Computed values

harmonic transition-state theory on r2SCAN+rVV10//rev-vdW-DF2 predicts that the elementary step SiH3CH3* → CH3* + SiH3* on NiSi(111) (Ni/Si termination) precovered with 1.7 CH2CHCH2 per nm² (surface cell area 1.16 nm²) (remark: the same calculation in rev-vdW-DF2 missed its lab check on clean surfaces' barriers) has a log10 of the forward rate coefficient in s⁻¹ at 200 °C of 3.3, a log10 of the forward rate coefficient in s⁻¹ at 300 °C of 4.4, a log10 of the forward rate coefficient in s⁻¹ at 400 °C of 5.3, a 300 °C reverse rate constant per site at unit coverages, log10(k/s⁻¹) of -6.9 and a log10 γ (reaction probability per gas-phase collision with the surface, no blocking by the layer, 300 °C) of -7.1. r2SCAN+rVV10 predicts that the band of the torsion of OH bonded to Ga (mixed with the Ga-O stretch of OH2 bonded to Ga; the 3rd highest in wavenumber of 4 such; one mode per cell) on GaN(0001) covered by 3/4 ML OH + 1/4 ML H2O at Ga atop sites (cell area 1.0 nm²) (remark: the slab has an unscreened polarization field) has a harmonic wavenumber of 455 1/cm and a harmonic freq. (deuterated, H → D) of 347 1/cm. harmonic transition-state theory on rev-vdW-DF2 gives the dissociation step *AlH(CH3)F → *AlHF + *CH3 on the (110) facet of RuAl terminated by both Al and Ru (remark: this method missed its lab check on barriers; only an estimate, as no saddle converged) a log10 of the forward rate coefficient in s⁻¹ at 200 °C of 10.9, a log10 of the forward rate coefficient in s⁻¹ at 300 °C of 11.2, a log10 of the forward rate coefficient in s⁻¹ at 400 °C of 11.3, a 300 °C reverse rate constant per site at unit coverages, log10(k/s⁻¹) of 9.4 and a log10 γ at 300 °C, γ = reaction probability per gas-surface collision of 0.0. LAK on r2SCAN geometries gives an O atom (bonded to 4 Zn; 2.85 Å from the defect) at an O vacancy holding one H (charge +1; as H on metal; the missing O was bonded to 1 Ga and 3 Zn; nearest metals Zn at 1.9 Å, Ga at 2.0 Å, Zn at 2.0 Å, Zn at 2.4 Å and Zn at 3.1 Å) in a-Ga-Zn-O (cation ratio Ga:Zn = 1:5) (remark: such values missed their lab check; a learned potential made the glass; the sign means little, as η is near 1) a ¹⁷O quadrupolar coupling constant C_Q of -3.07 MHz. HSE06 on r2SCAN+rVV10 geometries gives the tetragonal P42/nmc phase of ZrO2 with Y (3.12% of cation sites) and Gd (3.12% of cation sites), charge-balanced by vacancies on 1.56% of the O sublattice (zero pressure, one Zr30YGdO63 SQS) (remark: not checked against measurements; 4f levels left out) a highest occupied state relative to that of the ferroelectric Pca2_1 phase (anion alignment) of -0.13 eV and an E_CBM − E_CBM(polar Pca21 phase), aligned at the anions of 0.71 eV. RPBE//rev-vdW-DF2 gives the reaction CH2C(CH2)NC* → CH2CCH2* + CN* on Ni-terminated δ-Ni2Si(100) (axes b < a < c) precovered with 8.6 SiCl per nm² (1.05 nm² cell) (remark: the layer has a lower arrangement that the search missed; the layer rearranges into a higher form than its reference, and a lower one may exist; it binds differently on the clean surface) a transition-state destabilisation relative to the clean surface, both energies referenced to the gas (positive = less stable) of 3.86 eV. rev-vdW-DF2 predicts that Al_Se defect in a free-standing InSe monolayer (remark: such values missed their lab check) has an acceptor ionization energy (0/-1) of 1.16 eV, a (0/-1) defect level below the bottom of the conduction band of 0.30 eV and a Fermi-level position of the 0/-1 charge-state transition, with the vacuum level as zero of -5.00 eV. r2SCAN meta-GGA gives an O atom (bonded to 3 In and 1 Ga at 1.90 to 2.36 Å) in a-In-Ga-O (cation ratio In:Ga = 2:1) (melt-quench model no. 3, without defects) (remark: such values missed their lab check; a learned potential made the glass) a ¹⁷O quadrupolar coupling constant C_Q of -1.40 MHz and an EFG asymmetry parameter η of 0.67. r2SCAN meta-GGA predicts that an O atom (bonded to 3 Ga at 1.88 to 1.90 Å) in amorphous In-Ga-Zn oxide (In:Ga:Zn = 1:4:1) (defect-free, quenched sample 6) (remark: such values missed their lab check; a learned potential made the glass) has a ¹⁷O quadrupolar coupling constant C_Q of 6.22 MHz and an EFG asymmetry parameter η of 0.30. r2SCAN+rVV10 predicts that dicobalt hexacarbonyl tert-butylacetylene adsorbed on fluorinated rutile TiO2(110), with 5.2 terminal F and 5.2 bridging F per nm² (molecular adsorption, coverage 0.65 nm⁻²) (remark: the gap nearly closes, so it's sensitive to the cell and method; the surface is metastable, as it has a lower form) has a deformation energy of the substrate of 0.18 eV, an adsorbate contribution to the deformation energy of 0.17 eV, an interaction energy between the distorted adsorbate and distorted surface of -1.34 eV and an E_c^nl contribution to E_ads of -0.65 eV. r2SCAN+rVV10 predicts that a gain peak (mostly the bend of NH bonded to C and two W; the higher in wavenumber of 2 such) in the infrared difference spectrum (after less before, reacting groups only, field normal to the surface, 20 cm-1 line width) of the step aniline → NHPh* + H* (aniline dissociates at a bond to H) on bare tungsten (110) substrate (cell area 1.1 nm²) (remark: such values missed their lab check in r2SCAN+rVV10; the product may have lower forms) has a harmonic wavenumber of 1222 1/cm. HSE06 on r2SCAN geometries gives an O atom (bonded to 1 In and 2 Ga at 1.85 to 2.10 Å) in amorphous oxide with a metal composition of In:Ga:Zn = 2:3:1 (melt-quench model no. 7, without defects) (remark: such values missed their lab check; a learned potential made the glass) a ¹⁷O quadrupolar coupling constant C_Q of 4.80 MHz. HSE06 hybrid DFT gives a scandium-for-hafnium substitution neighboring a silicon-for-hafnium substitution in ferroelectric orthorhombic HfO2 (charge 0, spin 1/2, about C1 symmetry, nucleus: O with 3 Hf at 2.01 to 2.22 Å, 2.77 Å from the atom with the most spin) (remark: a lower, rearranged state exists; the electron may be partly the host's own) an integrated p spin density inside the atomic PAW sphere of 0.027 electrons. LAK on r2SCAN geometries predicts that an O atom (bonded to 4 Zn; 3.10 Å from the defect) at interstitial H (charge +1; as a hydroxyl; nearest metals Zn at 2.3 Å, Zn at 2.4 Å, Zn at 2.5 Å, Zn at 2.5 Å and Zn at 2.8 Å) in amorphous In-Zn oxide (In:Zn = 1:5) (remark: such values missed their lab check; a learned potential made the glass; the sign means little, as η is near 1) has a ¹⁷O quadrupolar coupling constant C_Q of -1.81 MHz. r2SCAN meta-GGA predicts that Nb at the fcc Ir Σ5 (210)[001] symmetric tilt GB (1 solute atom per 0.83 nm²) (remark: not checked against measurements; the fracture surfaces are metastable) has a FS segregation energy with the solute in its most stable site on either fracture surface, substitutional site in bulk Ir as zero (negative = bound) of -0.30 eV. r2SCAN on HSE06 geometries predicts that a gallium-for-indium substitution neighboring a gallium-for-indium substitution in bixbyite In2O3 (charge +1, spin 1/2, on the In site with 6 O at a mean 2.18 Å and the In site with 6 O at a mean 2.19 Å, about C1 symmetry, nucleus: O with 4 In at 2.13 to 2.27 Å, 2.65 Å from the atom with the most spin) (remark: in a test radical the isotropic part was over 25% off the all-electron value) has a ¹⁷O hyperfine coupling (A_xx + A_yy + A_zz)/3 of -16.6 MHz and a ¹⁷O dipolar hyperfine coupling T (A∥ = a_iso + 2T) of -19.0 MHz.